crystal & symmetry & case & method & remark & result \\
\hline
a-SiO2 slab with 4.1 surface OH per nm² & - & bis(ethylcyclopentadienyl)ruthenium adsorbed on a full inhibitor layer of butanoic acid (bound by nPrCOOH + OH* → C4H7O2* + H2O; 3.4 per nm²), less one molecule per cell,, slab cell with a surface area of 1.45 nm² & transition-state theory on HSE06-D3(BJ)//r²SCAN+rVV10 & not checked against measurements; one patch of a glass that a learned potential made; the slab has a lower form; with estimated vibrations & Arrhenius activation energy of molecular desorption (250 °C) 0.68 eV; log10 of the rate constant of molecular desorption in s⁻¹ (150 °C) 10.1; log10 of the rate constant of molecular desorption in s⁻¹ (250 °C) 11.7; log10 of the rate constant of molecular desorption in s⁻¹ (350 °C) 12.7 \\
tungsten on the gallium site near the interface of a-Al2O3 on a-InGa3Zn2O8 & - & 6.3 Å from interface 1 on the amorphous InGa3Zn2O8 side & r2SCAN & one site in one model; shallow levels aren't counted; includes a wider rearrangement of the stack & stable charge with the Fermi level at the VBM of amorphous InGa3Zn2O8 3 e; stable charge with the Fermi level at the CBM of amorphous InGa3Zn2O8 2 e \\
F-covered amorphous HfO2 (6.7 F atoms/nm²) & - & reaction HfI* + 3 F* → Hf vacancy + HfF3I(g) at a top Hf atom (originally bonded to 5 F and 1 O), A = 1.19 nm² per surface cell & r²SCAN+rVV10 & not checked against measurements; one patch of a glass that a learned potential made; the surface is metastable, as it has a lower form & desorption energy of the etch product 4.34 eV \\
N2 adsorbed on Ru(10-15) & - & - & rev-vdW-DF2 & this method missed its lab check & adsorption energy (negative if bound) -1.05 eV; formation energy (against NH3(g) and H2(g)) 0.64 eV \\
the reaction Ir(CH2CHCH2)3(g) + 21 O3(g) → Ir(s) + 9 CO2(g) + 9/2 H2(g) + 21 O2(g) + 3 H2O(g) & - & - & optB88-vdW//rev-vdW-DF2 & this method missed its lab check, putting depositions too far uphill & electronic reaction energy -72.57 eV; reaction free energy with each gas at 1 bar (200 °C) -83.17 eV; reaction free energy with each gas at 1 bar (300 °C) -85.30 eV; reaction free energy with each gas at 1 bar (400 °C) -87.39 eV \\
amorphous InGaZnO4 with an areal OH density of 6.9 groups/nm² & - & reaction O-Ti(NMe2)3* + H2O → O-Ti(NMe2)2(OH)* + HNMe2 (co-reactant's ligand exchange; following O-H* + Ti(NMe2)4 → O-Ti(NMe2)3* + HNMe2; the grafted Ti is bonded to two O of the surface), lateral cell area of 1.16 nm² & RPBE//r²SCAN+rVV10 & not checked against measurements; one patch of a glass that a learned potential made & adsorption energy before reaction (negative if bound) -0.36 eV; reaction energy (from the separated reactants to the separated products) -0.55 eV; reaction energy (from the separated reactants to the separated products, at the best site found) -0.84 eV; reaction energy (from the separated reactants to the adsorbed products, before desorption) 0.17 eV; desorption energy of the gaseous product -0.71 eV \\
dicopper oxide & Pn-3m & interstitial hydrogen (H_i), lowest formation energy configuration for each q & DD-r²SCAN & the supercell may bias an open shell's anisotropy; not checked against measurements & lowest principal value of the elastic dipole (positive if it expands the crystal) (charge 0) 1.0 eV; middle principal value of the elastic dipole (positive if it expands the crystal) (charge 0) 1.0 eV; highest principal value of the elastic dipole (positive if it expands the crystal) (charge 0) 2.9 eV \\
cleavage of the Si–Si bond in the Si cluster model SiHF2-SiH3 by HF in water & - & 3 extra explicit H2O, [etchant] = 1 M, associative pathway & ωB97M-V/SMD//B3LYP-D4 & this method missed its lab check & Gibbs energy of the reactant complex relative to the separated reactants (25 °C) 20.3 kJ/mol; Gibbs energy of the first transition state relative to the separated reactants (Si-F forms and 2 H transfers, 25 °C) 27.5 kJ/mol; Gibbs energy of the intermediate relative to the separated reactants (adduct, 25 °C) 10.3 kJ/mol; Gibbs energy of the second transition state relative to the separated reactants (Si-Si breaks and H transfer, 25 °C) 76.3 kJ/mol; Gibbs energy of the product complex relative to the separated reactants (25 °C) -102.0 kJ/mol \\